First-principles data

| Crystal | Space group | System | Method | Distance of the first peak above the first inflection [eV] |
|---|---|---|---|---|
| (NH4)2SiF6 | I4/m | - | r²SCAN | 0.5 |
| delafossite CoCuO2 | #166 | element: O, hole: whole | r²SCAN | 0.5 |